DFT results

According to r²SCAN, a (111) film of TiRh3 (about 13 Å thick, with Ir for the outermost Rh) has a DOS near EF (about ±0.2 eV) of 0.949 states/eV per atom.